DFT results

With PBEsol, we obtain for VGaS4 [Cmmm] (under an applied pressure of 7.5 GPa) (remark: doubtful) a minimum distance from Ga to its nearest neighbors of 2.311 Å.